Relaxed structures from a DFT study of N at the coincidence interface of Cu(111) with N-terminated wurtzite AlN(000-1)

They can include metastable forms and reference structures, such as a clean host or a free molecule. Learned potentials proposed many of the starting structures, and made any amorphous part.

A slab (Al36Cu88N37, net moment 0.9 μB), relaxed in r2SCAN with the first 31 atoms held:
161
Lattice="8.849 2.1896 0 -6.3207 6.5687 0 0 0 35.87" pbc="T T F"
N 1.267 1.196 14.029
N 4.219 1.945 14.029
N 7.164 2.667 14.021
N -0.851 3.387 14.015
N 2.095 4.127 14.029
N 5.051 4.865 14.015
N -2.94 5.584 14.015
N -0.003 6.316 14.021
N 2.949 7.043 14.021
Al 0.829 2.896 14.648
Al 3.787 3.656 14.648
Al -3.355 7.284 14.648
Al -4.211 4.38 14.658
Al 6.729 4.367 14.658
Al -1.257 5.089 14.658
Al 1.676 5.836 14.672
Al -0.412 8.021 14.672
Al 2.525 8.737 14.672
Cu -0.004 0.984 17.049
Cu 6.314 3.134 16.995
Cu -1.249 3.168 16.955
Cu -2.552 5.348 16.955
Cu 0.017 5.346 16.995
Cu 2.546 5.334 17.049
Cu 5.061 5.319 16.955
Cu -5.071 5.355 16.995
Cu -1.282 7.519 17.049
Cu 1.263 7.531 16.978
Cu 2.513 0.97 17.111
Cu 3.792 3.136 17.111
Cu 1.276 3.161 17.111
N -2.099 2.213 4.032
N -2.091 2.187 5.144
N -2.086 2.197 6.408
N -0.385 8.028 6.446
N 0.777 2.865 6.495
N 1.65 5.828 6.519
N 4.634 6.567 6.549
N -3.381 7.259 6.532
N 3.803 3.615 6.578
N -1.289 5.113 6.743
Al 4.215 1.899 6.901
Al 2.087 4.111 6.866
Al 0.033 6.369 7.013
Al 4.883 4.904 7.089
Al -3.028 5.607 7.056
Al 2.992 6.755 7.116
Al 1.521 1.439 7.173
Al -0.717 3.469 7.177
Al 6.819 2.673 7.257
N 1.253 1.2 9.013
N 4.232 1.924 8.996
N 7.178 2.7 9.018
N -0.86 3.381 9.038
N 2.094 4.116 8.992
N 5.088 4.843 8.99
N -2.949 5.578 9.031
N -0.01 6.322 9.007
N 2.932 7.071 8.981
Al 3.778 3.617 9.525
Al 0.854 2.924 9.607
Al -4.206 4.372 9.569
Al -1.27 5.116 9.592
Al 1.667 5.806 9.553
Al -6.304 6.559 9.619
Al -3.342 7.285 9.573
Al -0.451 7.993 9.611
Al -2.118 2.21 9.669
N 0.838 2.903 11.521
N 3.792 3.641 11.492
N 6.737 4.367 11.539
N -1.261 5.095 11.514
N 1.687 5.832 11.495
N 4.627 6.557 11.494
N -3.373 7.29 11.509
N -0.414 8.022 11.517
N 2.524 8.75 11.512
Al 1.269 1.203 12.111
Al 4.212 1.944 12.095
Al 7.162 2.662 12.123
Al -0.842 3.399 12.111
Al 2.11 4.129 12.089
Al 5.038 4.857 12.1
Al -2.95 5.584 12.087
Al 0.005 6.312 12.099
Al 2.946 7.039 12.101
Cu -0.009 2.426 19.12
Cu 5.068 2.409 19.133
Cu 7.581 2.412 19.11
Cu -3.803 4.605 19.063
Cu -1.267 4.618 19.063
Cu 1.264 4.627 19.133
Cu 3.799 4.612 19.121
Cu 6.326 4.604 19.064
Cu -5.075 6.793 19.132
Cu -2.533 6.79 19.121
Cu 0.005 6.802 19.11
Cu 2.52 6.804 19.11
Cu 2.526 2.42 19.165
Cu -2.535 3.874 21.125
Cu -1.278 1.681 21.16
Cu 1.251 1.683 21.188
Cu 3.792 1.68 21.19
Cu 6.319 1.68 21.183
Cu -0.012 3.879 21.164
Cu 2.523 3.882 21.19
Cu 5.056 3.877 21.165
Cu -3.8 6.058 21.165
Cu -1.264 6.059 21.16
Cu 1.259 6.071 21.183
Cu 3.787 6.072 21.161
Cu 2.516 8.252 21.183
Cu -0.017 0.952 23.242
Cu 2.514 0.951 23.24
Cu -1.278 3.143 23.211
Cu 3.789 3.141 23.239
Cu 6.312 3.139 23.241
Cu 1.255 3.151 23.239
Cu -5.071 5.336 23.243
Cu -2.535 5.33 23.212
Cu -0.005 5.337 23.242
Cu 2.522 5.343 23.243
Cu 5.049 5.338 23.211
Cu -1.267 7.516 23.243
Cu 1.255 7.523 23.259
Cu -0.013 2.412 25.277
Cu 2.516 2.409 25.298
Cu 5.053 2.401 25.312
Cu 7.575 2.397 25.327
Cu -3.801 4.602 25.274
Cu -1.275 4.594 25.273
Cu 1.254 4.612 25.314
Cu 3.784 4.6 25.278
Cu 6.305 4.6 25.271
Cu -5.079 6.784 25.314
Cu -2.542 6.785 25.281
Cu -0.004 6.796 25.33
Cu 2.505 6.793 25.329
Cu -1.299 1.677 27.309
Cu 1.234 1.681 27.338
Cu 3.786 1.656 27.339
Cu -2.539 3.864 27.328
Cu -0.015 3.853 27.346
Cu 2.532 3.88 27.339
Cu 5.038 3.875 27.346
Cu -1.266 6.032 27.316
Cu 3.793 6.074 27.311
Cu -3.792 6.055 27.354
Cu 6.302 1.708 27.455
Cu 1.227 6.034 27.459
Cu 2.547 8.235 27.457
Cu 2.438 0.938 29.336
Cu -0.145 1.123 29.327
Cu 3.834 3.079 29.336
Cu 1.279 3.217 29.336
Cu -3.826 4.575 29.308
Cu -1.266 4.61 29.309
Cu 6.33 4.567 29.308
Cu 2.729 5.359 29.328
Cu -1.356 7.316 29.328
Cu 1.25 7.52 29.381

A slab (Al36Cu87N37, net moment 5.9 μB), relaxed in r2SCAN with the first 31 atoms held:
160
Lattice="8.849 2.1896 0 -6.3207 6.5687 0 0 0 35.87" pbc="T T F"
N 1.267 1.196 14.029
N 4.219 1.945 14.029
N 7.164 2.667 14.021
N -0.851 3.387 14.015
N 2.095 4.127 14.029
N 5.051 4.865 14.015
N -2.94 5.584 14.015
N -0.003 6.316 14.021
N 2.949 7.043 14.021
Al 0.829 2.896 14.648
Al 3.787 3.656 14.648
Al -3.355 7.284 14.648
Al -4.211 4.38 14.658
Al 6.729 4.367 14.658
Al -1.257 5.089 14.658
Al 1.676 5.836 14.672
Al -0.412 8.021 14.672
Al 2.525 8.737 14.672
Cu -0.004 0.984 17.049
Cu 6.314 3.134 16.995
Cu -1.249 3.168 16.955
Cu -2.552 5.348 16.955
Cu 0.017 5.346 16.995
Cu 2.546 5.334 17.049
Cu 5.061 5.319 16.955
Cu -5.071 5.355 16.995
Cu -1.282 7.519 17.049
Cu 1.263 7.531 16.978
Cu 2.513 0.97 17.111
Cu 3.792 3.136 17.111
Cu 1.276 3.161 17.111
N 0.842 2.909 6.501
N 4.634 6.559 6.501
N -0.423 8.018 6.5
N 3.791 3.639 6.729
N 6.741 4.369 6.728
N -1.265 5.098 6.729
N 1.684 5.828 6.727
N -3.372 7.289 6.729
N 2.527 8.748 6.728
Al 1.244 1.284 7.068
Al 4.29 1.914 7.068
Al 7.104 2.61 7.066
Al -0.766 3.373 7.067
Al 2.047 4.07 7.068
Al 5.036 4.934 7.066
Al -3.009 5.53 7.066
Al -0.021 6.393 7.066
Al 3.025 7.022 7.066
N 1.265 1.201 9.017
N 4.208 1.938 9.017
N 7.166 2.668 9.014
N -0.848 3.396 9.016
N 2.109 4.129 9.017
N 5.055 4.851 9.015
N -2.946 5.59 9.015
N 0 6.31 9.014
N 2.943 7.047 9.014
Al 0.842 2.908 9.585
Al 3.79 3.639 9.596
Al 6.74 4.368 9.591
Al -1.264 5.098 9.591
Al 1.684 5.829 9.594
Al 4.634 6.56 9.579
Al -3.372 7.289 9.596
Al -0.423 8.018 9.582
Al 2.527 8.748 9.594
N 0.841 2.907 11.512
N 3.789 3.64 11.518
N 6.738 4.367 11.511
N -1.262 5.097 11.511
N 1.685 5.829 11.515
N 4.634 6.562 11.504
N -3.37 7.29 11.519
N -0.423 8.017 11.508
N 2.526 8.748 11.515
Al 1.263 1.203 12.104
Al 4.216 1.938 12.104
Al 7.161 2.665 12.099
Al -0.847 3.392 12.093
Al 2.102 4.127 12.104
Al 5.054 4.86 12.094
Al -2.947 5.584 12.094
Al -0.001 6.315 12.099
Al 2.949 7.046 12.099
Cu -0.009 2.428 19.121
Cu 5.069 2.401 19.13
Cu 7.579 2.41 19.115
Cu -3.804 4.602 19.058
Cu -1.265 4.618 19.062
Cu 1.262 4.628 19.137
Cu 3.797 4.61 19.112
Cu 6.328 4.602 19.055
Cu -5.079 6.789 19.135
Cu -2.532 6.782 19.12
Cu 0.004 6.798 19.118
Cu 2.514 6.804 19.111
Cu 2.526 2.415 19.163
Cu -2.53 3.871 21.114
Cu 5.058 3.875 21.141
Cu 3.788 6.071 21.146
Cu -1.273 1.69 21.162
Cu 1.247 1.686 21.187
Cu 3.799 1.67 21.183
Cu 6.323 1.677 21.192
Cu -0.01 3.888 21.175
Cu 2.521 3.883 21.178
Cu -3.801 6.052 21.16
Cu -1.261 6.054 21.17
Cu 1.257 6.074 21.204
Cu 2.509 8.251 21.197
Cu 2.512 0.944 23.216
Cu 3.787 3.136 23.197
Cu 6.313 3.141 23.213
Cu -1.264 3.152 23.225
Cu 1.254 3.152 23.243
Cu -5.075 5.327 23.233
Cu -2.53 5.309 23.2
Cu 2.529 5.342 23.231
Cu 5.056 5.326 23.18
Cu -0.022 0.954 23.254
Cu 0.003 5.351 23.29
Cu -1.253 7.492 23.256
Cu 1.237 7.519 23.312
Cu 5.05 2.379 25.236
Cu -3.785 4.569 25.24
Cu 3.803 4.592 25.239
Cu 6.327 4.59 25.248
Cu -2.541 6.731 25.234
Cu -0.008 2.412 25.315
Cu 2.527 2.402 25.273
Cu 7.52 2.417 25.33
Cu -1.241 4.63 25.308
Cu 1.293 4.635 25.31
Cu -5.083 6.775 25.293
Cu 2.494 6.789 25.327
Cu -0.03 6.798 25.652
Cu 3.823 1.552 27.184
Cu 5.058 3.821 27.24
Cu 1.305 1.661 27.334
Cu -2.424 3.808 27.27
Cu 0.125 3.942 27.301
Cu 2.616 3.874 27.333
Cu -3.811 5.958 27.285
Cu 3.83 6.08 27.281
Cu 2.377 8.278 27.323
Cu -1.286 1.662 27.405
Cu 1.363 6.053 27.666
Cu 6.266 1.681 28.081
Cu -1.28 5.872 28.125
N -1.747 7.548 28.905
Cu 0.063 1.14 29.346
Cu 4.084 2.743 29.331
Cu 1.593 3.114 29.341
Cu -0.93 3.477 29.31
Cu -3.667 7.209 29.334
Cu 3.407 7.568 29.281
Cu 6.042 4.219 29.366
Cu -3.259 4.485 29.357
Cu 3.565 5.04 29.369

A slab (Al36Cu87N37, net moment 5.9 μB), relaxed in r2SCAN with the first 31 atoms held:
160
Lattice="8.849 2.1896 0 -6.3207 6.5687 0 0 0 35.87" pbc="T T F"
N 1.267 1.196 14.029
N 4.219 1.945 14.029
N 7.164 2.667 14.021
N -0.851 3.387 14.015
N 2.095 4.127 14.029
N 5.051 4.865 14.015
N -2.94 5.584 14.015
N -0.003 6.316 14.021
N 2.949 7.043 14.021
Al 0.829 2.896 14.648
Al 3.787 3.656 14.648
Al -3.355 7.284 14.648
Al -4.211 4.38 14.658
Al 6.729 4.367 14.658
Al -1.257 5.089 14.658
Al 1.676 5.836 14.672
Al -0.412 8.021 14.672
Al 2.525 8.737 14.672
Cu -0.004 0.984 17.049
Cu 6.314 3.134 16.995
Cu -1.249 3.168 16.955
Cu -2.552 5.348 16.955
Cu 0.017 5.346 16.995
Cu 2.546 5.334 17.049
Cu 5.061 5.319 16.955
Cu -5.071 5.355 16.995
Cu -1.282 7.519 17.049
Cu 1.263 7.531 16.978
Cu 2.513 0.97 17.111
Cu 3.792 3.136 17.111
Cu 1.276 3.161 17.111
N 0.842 2.909 6.501
N 4.634 6.559 6.501
N -0.423 8.018 6.5
N 3.791 3.64 6.729
N 6.741 4.369 6.729
N -1.266 5.098 6.729
N 1.684 5.829 6.728
N -3.372 7.289 6.729
N 2.527 8.748 6.727
Al 1.244 1.285 7.068
Al 4.29 1.915 7.068
Al 7.104 2.61 7.066
Al -0.766 3.373 7.067
Al 2.047 4.07 7.068
Al 5.036 4.934 7.066
Al -3.009 5.53 7.066
Al -0.021 6.394 7.066
Al 3.025 7.022 7.066
N 1.265 1.201 9.017
N 4.208 1.938 9.017
N 7.166 2.669 9.014
N -0.848 3.396 9.016
N 2.109 4.129 9.017
N 5.055 4.851 9.015
N -2.946 5.59 9.016
N 0 6.31 9.014
N 2.943 7.047 9.014
Al 0.842 2.908 9.585
Al 3.79 3.639 9.596
Al 6.74 4.368 9.591
Al -1.264 5.098 9.592
Al 1.684 5.829 9.594
Al 4.634 6.56 9.579
Al -3.372 7.29 9.596
Al -0.423 8.018 9.582
Al 2.527 8.748 9.594
N 0.841 2.907 11.512
N 3.789 3.64 11.519
N 6.738 4.367 11.511
N -1.263 5.097 11.511
N 1.685 5.829 11.515
N 4.634 6.562 11.504
N -3.37 7.29 11.519
N -0.423 8.017 11.508
N 2.526 8.749 11.515
Al 1.263 1.203 12.103
Al 4.216 1.938 12.103
Al 7.161 2.665 12.099
Al -0.847 3.392 12.094
Al 2.102 4.127 12.103
Al 5.054 4.86 12.093
Al -2.947 5.584 12.093
Al -0.001 6.315 12.099
Al 2.949 7.046 12.099
Cu -0.013 2.419 19.119
Cu 5.067 2.406 19.138
Cu 7.58 2.408 19.112
Cu -3.802 4.602 19.061
Cu -1.267 4.615 19.059
Cu 1.266 4.622 19.132
Cu 3.799 4.607 19.123
Cu 6.324 4.599 19.064
Cu -5.076 6.789 19.129
Cu -2.532 6.788 19.117
Cu 0.006 6.798 19.105
Cu 2.521 6.801 19.109
Cu 2.523 2.415 19.165
Cu -2.531 3.873 21.121
Cu -1.283 1.675 21.166
Cu 1.245 1.676 21.191
Cu 3.787 1.683 21.193
Cu 6.321 1.674 21.185
Cu -0.009 3.87 21.152
Cu 2.527 3.875 21.194
Cu 5.055 3.871 21.178
Cu -3.794 6.062 21.16
Cu -1.262 6.059 21.153
Cu 1.264 6.069 21.176
Cu 3.795 6.07 21.156
Cu 2.521 8.25 21.183
Cu 2.506 0.957 23.247
Cu -1.271 3.135 23.205
Cu 1.258 3.136 23.239
Cu -5.053 5.336 23.229
Cu -2.531 5.33 23.205
Cu 0 5.324 23.205
Cu 2.54 5.336 23.224
Cu 5.06 5.334 23.214
Cu -1.282 7.521 23.237
Cu -0.031 0.944 23.255
Cu 3.791 3.134 23.278
Cu 6.303 3.113 23.257
Cu 1.27 7.519 23.253
Cu -1.256 4.591 25.248
Cu 6.321 4.572 25.247
Cu -0.026 6.796 25.244
Cu -0.007 2.404 25.29
Cu -3.802 4.598 25.276
Cu 1.275 4.602 25.265
Cu 3.81 4.614 25.295
Cu -5.108 6.784 25.312
Cu -2.572 6.801 25.275
Cu 2.569 6.798 25.301
Cu 2.526 2.402 25.351
Cu 5.042 2.368 25.413
Cu 7.572 2.363 25.376
Cu -2.525 3.881 27.244
Cu -1.342 6.064 27.238
Cu 1.238 6.106 27.18
Cu -1.286 1.681 27.311
Cu 1.234 1.652 27.35
Cu 0.038 3.861 27.346
Cu 2.565 3.929 27.317
Cu -3.855 6.037 27.295
Cu 5.112 3.861 27.353
Cu 3.831 6.056 27.495
Cu 3.759 1.692 27.614
Cu 6.312 1.702 27.562
Cu 2.57 8.274 28.082
N 1.129 7.22 28.81
Cu 2.126 0.618 29.34
Cu -2.46 2.698 29.291
Cu 3.927 4.315 29.343
Cu -2.593 5.262 29.261
Cu -0.148 1.71 29.403
Cu 1.814 3.064 29.403
Cu 1.8 5.486 29.393
Cu -0.53 6.556 29.404
Cu -0.447 4.129 29.696

A slab (Al36Cu87N37, net moment 5.9 μB), relaxed in r2SCAN with the first 31 atoms held:
160
Lattice="8.849 2.1896 0 -6.3207 6.5687 0 0 0 35.87" pbc="T T F"
N 1.267 1.196 14.029
N 4.219 1.945 14.029
N 7.164 2.667 14.021
N -0.851 3.387 14.015
N 2.095 4.127 14.029
N 5.051 4.865 14.015
N -2.94 5.584 14.015
N -0.003 6.316 14.021
N 2.949 7.043 14.021
Al 0.829 2.896 14.648
Al 3.787 3.656 14.648
Al -3.355 7.284 14.648
Al -4.211 4.38 14.658
Al 6.729 4.367 14.658
Al -1.257 5.089 14.658
Al 1.676 5.836 14.672
Al -0.412 8.021 14.672
Al 2.525 8.737 14.672
Cu -0.004 0.984 17.049
Cu 6.314 3.134 16.995
Cu -1.249 3.168 16.955
Cu -2.552 5.348 16.955
Cu 0.017 5.346 16.995
Cu 2.546 5.334 17.049
Cu 5.061 5.319 16.955
Cu -5.071 5.355 16.995
Cu -1.282 7.519 17.049
Cu 1.263 7.531 16.978
Cu 2.513 0.97 17.111
Cu 3.792 3.136 17.111
Cu 1.276 3.161 17.111
N 0.842 2.909 6.502
N 4.634 6.559 6.502
N -0.423 8.018 6.501
N 3.791 3.639 6.729
N 6.741 4.369 6.729
N -1.265 5.098 6.729
N 1.685 5.828 6.728
N -3.372 7.288 6.729
N 2.527 8.748 6.728
Al 1.244 1.284 7.069
Al 4.29 1.914 7.069
Al 7.104 2.61 7.066
Al -0.767 3.373 7.067
Al 2.048 4.07 7.069
Al 5.036 4.933 7.067
Al -3.008 5.53 7.067
Al -0.02 6.393 7.066
Al 3.025 7.023 7.066
N 1.265 1.201 9.017
N 4.208 1.938 9.017
N 7.166 2.669 9.015
N -0.848 3.396 9.016
N 2.109 4.129 9.017
N 5.055 4.851 9.016
N -2.946 5.59 9.016
N 0.001 6.31 9.015
N 2.943 7.047 9.015
Al 0.842 2.908 9.585
Al 3.79 3.639 9.596
Al 6.74 4.368 9.592
Al -1.264 5.098 9.592
Al 1.685 5.829 9.594
Al 4.634 6.56 9.58
Al -3.372 7.289 9.596
Al -0.423 8.018 9.583
Al 2.527 8.748 9.594
N 0.842 2.907 11.512
N 3.789 3.64 11.519
N 6.738 4.367 11.512
N -1.262 5.097 11.511
N 1.685 5.829 11.515
N 4.634 6.562 11.505
N -3.37 7.29 11.519
N -0.423 8.017 11.508
N 2.526 8.748 11.515
Al 1.263 1.203 12.104
Al 4.216 1.938 12.104
Al 7.161 2.665 12.099
Al -0.847 3.392 12.094
Al 2.102 4.127 12.104
Al 5.054 4.86 12.094
Al -2.947 5.584 12.094
Al 0 6.315 12.099
Al 2.949 7.046 12.099
Cu -0.01 2.423 19.117
Cu 5.066 2.409 19.13
Cu 7.58 2.409 19.106
Cu -3.804 4.603 19.068
Cu -1.271 4.616 19.064
Cu 1.261 4.624 19.131
Cu 3.797 4.612 19.12
Cu 6.325 4.605 19.064
Cu -5.075 6.79 19.136
Cu -2.534 6.786 19.124
Cu -0.001 6.797 19.109
Cu 2.517 6.802 19.109
Cu 2.526 2.418 19.162
Cu -2.539 3.876 21.137
Cu -1.277 1.681 21.152
Cu 1.252 1.683 21.186
Cu 3.789 1.679 21.184
Cu 6.314 1.677 21.171
Cu -0.016 3.876 21.161
Cu 2.519 3.884 21.185
Cu 5.055 3.881 21.161
Cu -3.799 6.055 21.175
Cu -1.267 6.051 21.172
Cu 1.255 6.065 21.181
Cu 3.781 6.073 21.165
Cu 2.515 8.251 21.183
Cu -0.012 0.956 23.232
Cu 2.515 0.953 23.246
Cu -1.277 3.142 23.214
Cu 3.785 3.146 23.226
Cu 6.312 3.139 23.22
Cu 1.252 3.156 23.238
Cu -5.07 5.331 23.246
Cu -2.541 5.322 23.246
Cu 2.512 5.332 23.249
Cu 5.037 5.337 23.223
Cu -1.279 7.511 23.232
Cu 1.244 7.516 23.232
Cu -0.003 5.32 23.254
Cu 0 2.418 25.274
Cu 2.516 2.428 25.291
Cu 5.046 2.409 25.271
Cu 7.582 2.383 25.277
Cu -3.814 4.608 25.325
Cu -1.268 4.587 25.305
Cu 3.758 4.591 25.306
Cu 6.311 4.605 25.253
Cu -5.064 6.76 25.309
Cu -2.571 6.775 25.306
Cu -0.024 6.786 25.294
Cu 2.493 6.781 25.292
Cu 1.255 4.584 25.395
Cu -1.22 1.626 27.25
Cu 1.262 1.639 27.272
Cu 3.785 1.685 27.285
Cu -2.562 3.883 27.329
Cu 5.103 3.922 27.292
Cu -1.286 6.064 27.301
Cu 3.739 6.087 27.303
Cu 6.274 1.725 27.361
Cu 1.191 6.08 27.397
Cu 2.568 8.195 27.39
Cu -0.073 3.843 27.492
Cu 2.491 3.836 27.526
Cu -3.764 6.123 28.095
Cu 0.08 0.958 29.255
Cu 2.473 1.849 29.349
Cu -2.053 2.332 29.308
Cu -1.764 4.918 29.329
Cu -1.425 7.444 29.28
Cu 1.146 7.654 29.328
Cu 2.448 5.52 29.4
Cu 4.898 6.005 29.366
Cu 4.526 3.443 29.529
N 2.686 3.687 29.513

A slab (Al36Cu87N36, net moment 5.9 μB), relaxed in r2SCAN with the first 31 atoms held:
159
Lattice="8.849 2.1896 0 -6.3207 6.5687 0 0 0 35.87" pbc="T T F"
N 1.267 1.196 14.03
N 4.22 1.945 14.03
N 7.164 2.667 14.021
N -0.851 3.387 14.015
N 2.095 4.127 14.03
N 5.051 4.865 14.015
N -2.94 5.584 14.015
N -0.003 6.316 14.021
N 2.949 7.043 14.021
Al 0.829 2.896 14.648
Al 3.787 3.656 14.648
Al -3.355 7.284 14.648
Al -4.211 4.38 14.658
Al 6.729 4.367 14.658
Al -1.257 5.089 14.658
Al 1.676 5.836 14.672
Al -0.412 8.021 14.672
Al 2.525 8.737 14.672
Cu -0.004 0.984 17.049
Cu 6.314 3.134 16.995
Cu -1.249 3.168 16.955
Cu -2.552 5.348 16.955
Cu 0.017 5.346 16.995
Cu 2.547 5.334 17.049
Cu 5.061 5.319 16.955
Cu -5.071 5.355 16.995
Cu -1.282 7.519 17.049
Cu 1.263 7.531 16.977
Cu 2.513 0.97 17.111
Cu 3.792 3.136 17.111
Cu 1.276 3.161 17.111
N 0.842 2.909 6.502
N 4.634 6.558 6.502
N -0.423 8.018 6.501
N 3.791 3.639 6.729
N 6.741 4.369 6.729
N -1.265 5.098 6.729
N 1.685 5.828 6.728
N -3.372 7.288 6.729
N 2.527 8.748 6.728
Al 1.244 1.284 7.069
Al 4.29 1.914 7.069
Al 7.104 2.61 7.066
Al -0.767 3.373 7.068
Al 2.048 4.069 7.069
Al 5.036 4.933 7.067
Al -3.008 5.53 7.067
Al -0.02 6.393 7.066
Al 3.025 7.023 7.066
N 1.265 1.201 9.017
N 4.208 1.938 9.017
N 7.166 2.668 9.015
N -0.848 3.396 9.017
N 2.109 4.128 9.018
N 5.055 4.85 9.016
N -2.946 5.59 9.016
N 0.001 6.31 9.015
N 2.943 7.047 9.015
Al 0.842 2.908 9.585
Al 3.79 3.639 9.597
Al 6.74 4.368 9.592
Al -1.264 5.098 9.592
Al 1.685 5.829 9.594
Al 4.634 6.56 9.58
Al -3.372 7.289 9.596
Al -0.423 8.018 9.583
Al 2.527 8.748 9.594
N 0.842 2.906 11.513
N 3.789 3.64 11.519
N 6.738 4.367 11.512
N -1.262 5.096 11.512
N 1.685 5.829 11.515
N 4.634 6.562 11.505
N -3.37 7.289 11.519
N -0.423 8.017 11.508
N 2.526 8.748 11.515
Al 1.263 1.203 12.104
Al 4.216 1.937 12.104
Al 7.161 2.665 12.099
Al -0.846 3.392 12.094
Al 2.102 4.127 12.104
Al 5.054 4.86 12.094
Al -2.947 5.584 12.094
Al 0 6.315 12.099
Al 2.949 7.046 12.099
Cu -0.009 2.425 19.122
Cu 5.069 2.408 19.13
Cu 7.582 2.412 19.108
Cu -3.802 4.601 19.065
Cu -1.268 4.616 19.067
Cu 1.262 4.625 19.134
Cu 3.798 4.61 19.119
Cu 6.326 4.605 19.065
Cu -5.073 6.79 19.133
Cu -2.532 6.787 19.118
Cu 0.004 6.8 19.11
Cu 2.521 6.803 19.109
Cu 2.526 2.418 19.162
Cu -2.534 3.87 21.136
Cu -1.278 1.683 21.164
Cu 1.253 1.681 21.187
Cu 3.794 1.679 21.18
Cu 6.32 1.681 21.179
Cu -0.013 3.875 21.17
Cu 2.519 3.88 21.188
Cu 5.053 3.875 21.162
Cu -3.794 6.054 21.162
Cu -1.262 6.056 21.162
Cu 1.26 6.07 21.182
Cu 3.787 6.067 21.16
Cu 2.518 8.254 21.179
Cu 2.524 0.945 23.23
Cu -0.014 0.958 23.245
Cu -1.277 3.142 23.237
Cu 1.249 3.143 23.248
Cu 3.784 3.136 23.231
Cu 6.308 3.144 23.234
Cu -5.063 5.332 23.226
Cu -2.53 5.323 23.225
Cu -0.006 5.329 23.244
Cu 2.519 5.335 23.244
Cu 5.048 5.329 23.219
Cu -1.267 7.515 23.231
Cu 1.257 7.525 23.244
Cu -0.02 2.412 25.32
Cu 2.513 2.399 25.293
Cu 5.047 2.402 25.292
Cu 7.565 2.418 25.302
Cu -3.799 4.588 25.275
Cu -1.267 4.595 25.311
Cu 1.249 4.592 25.321
Cu 3.779 4.583 25.283
Cu 6.306 4.596 25.302
Cu -5.067 6.789 25.285
Cu -2.528 6.779 25.286
Cu -0.007 6.791 25.301
Cu 2.515 6.788 25.295
Cu 3.781 1.676 27.326
Cu -3.803 6.046 27.305
Cu 3.781 6.042 27.304
Cu 2.507 8.246 27.319
Cu -1.287 1.692 27.408
Cu 1.242 1.707 27.365
Cu 6.314 1.694 27.372
Cu -2.503 3.847 27.363
Cu 2.487 3.849 27.366
Cu -0.017 3.853 27.431
Cu 5.071 3.854 27.352
Cu -1.241 6.03 27.368
Cu 1.224 6.026 27.369
Cu 0.051 0.859 29.299
Cu 2.542 0.935 29.34
Cu 3.783 3.13 29.312
Cu -2.586 5.342 29.308
Cu 2.568 5.341 29.319
Cu 5.014 5.349 29.304
Cu -1.285 7.514 29.315
Cu 1.266 7.489 29.315
Cu -5.064 5.315 29.383
